Computed values

Task: estimate the r2SCAN ΔSCF on r2SCAN+rVV10 geometries result for a Br atom (in Br3Si; bonded to Si, and to Zr of the surface) of reacted SiBr4 (split into Br3Si (on O and Zr) and Br (on Zr)) on bare monoclinic ZrO2(-111) (coverage 0.75 per nm²) (remark: its lab check passed, but had no case like this; other products may be lower).
Answer: EB(Br 3d5/2) (adsorbate-free surface E_vac = 0, calibrated to one experimental line) 75.78 eV

Task: estimate the HSE06 ΔSCF on r2SCAN+rVV10 geometries result for a Br atom (bonded to H, and to Hf of the surface; donating an H bond to F) of intact adsorbed HBr on amorphous HfO2 bearing 6.7 fluorine atoms per square nanometer (θ = 0.84 nm⁻²) (remark: its lab check passed, but had no case like this; one small patch, and a learned potential made the glass; the surface is metastable, as it has a lower form; at best metastable, as a reacted form is lower; a bond of the surface opens).
Answer: EB(Br 3d5/2) (adsorbate-free surface E_vac = 0, calibrated to one experimental line) 75.82 eV

Task: estimate the HSE06 ΔSCF on r2SCAN+rVV10 geometries result for a Br atom (no bond to the surface; accepting 2 H bonds from N) of reacted HBr (split into Br (with no bond to the surface) and H (on N)) on amorphous Si3N4 with 4.3 F and 4.3 NH per nm² (coverage 0.86 per nm²) (remark: its lab check passed, but had no case like this; one small patch, and a learned potential made the glass; the surface is metastable, as it has a lower form; other products may be lower).
Answer: EB(Br 3d5/2) (adsorbate-free surface E_vac = 0, calibrated to one experimental line) 71.94 eV